Q: What does r2SCAN, for the best-conducting or the mean polarisation give for KBaCu2As2 [P-3m1] (wavelength: 633, thickness: 10) (remark: above a zero of ε1 at 2.19 eV that is too damped to count)?
A: The Epl of the lowest plasmon mode (best-conducting or average polarization) is 11.65 eV.